Simulation summary

Formula; Symmetry; Functional; Bulk modulus B [GPa]
trigonal B2NP; No. 156; WC; 219
hexagonal ordered ScNiGe0.5Si0.5; No. 187; DFT (PBEsol); 132
cubic K2HfRuO6; No. 225; SevenNet-0 (machine-learned potential); 179
MgAsPN4; Cc; DFT (PBEsol); 95
rhombohedral BaSrAuGe; No. 160; DFT (PBEsol); 20
monoclinic AlBiSe2; No. 15; MACE-MPA-0 (machine-learned potential); 60
trigonal CoNiW2Sb4; No. 164; HSE06 hybrid DFT; 155
monoclinic Li2AcInSe3S; No. 8; DFT (PBEsol); 50
hexagonal V3GaC2; No. 194; DFT (PBEsol); 219
Cu2SbTe; Amm2; DFT (PBEsol); 61
LuScTi2O7; C2; DFT (PBEsol); 137
orthorhombic W2SiC; No. 44; PET-MAD-S 1.6 (machine-learned potential); 271
monoclinic ordered Ba0.25Sr0.5Ca0.25Se0.5S0.5; No. 10; PET-OMat-S (machine-learned potential); 44
triclinic AgPbAsO4; No. 2; DFT (PBEsol); 41
cubic CaAl2La; No. 225; HISS; 47
orthorhombic CaMgNb2B8; No. 71; DFT (PBEsol); 195
TiIr2; Cmmm; MACE-MPA-0 (machine-learned potential); 276
rhombohedral ordered Mg0.25Hg0.5Zn0.25Te; No. 160; PET-OMAD-S (machine-learned potential); 41
Y2PtTe; R3m; PET-OMat-S (machine-learned potential); 64
Mg2Ge2PAs3; C2; DFT (PBEsol); 59
monoclinic Cu2CdSiSeTe3; No. 8; SevenNet-l3i5 (machine-learned potential); 50
tetragonal IrNiSi; No. 131; DFT-LDA; 245
monoclinic ordered BiTeI0.75Cl0.25; No. 8; rVV10; 22
rhombohedral SrIrF6; No. 148; SevenNet-l3i5 (machine-learned potential); 11
orthorhombic ordered Cd0.5Hg0.5Se0.25Te0.75; No. 25; Stillinger-Weber (force field); 45
B19 VPt; No. 51; r2SCAN meta-GGA; 261
rhombohedral MgIn2PbCl6; No. 146; DFT (PBEsol); 24
rhombohedral In3Ga3AlSb7; No. 160; SevenNet-l3i5 (machine-learned potential); 32
cubic perovskite BaNbO3; Pm-3m; r2SCAN meta-GGA; 185
monoclinic ordered WSe0.5S0.5Te; No. 6; rVV10; 47
monoclinic Ag3Tl2BiO6; No. 12; MACE-MPA-0 (machine-learned potential); 86
Ti3MoSi2Ge2; Pmm2; DFT (PBEsol); 153